Computed values

Compound & Case & Theory & O–F distance [Å] \\
\hline
gaseous OF & name: oxygen monofluoride & ωB97X-D3(BJ) & 1.334 \\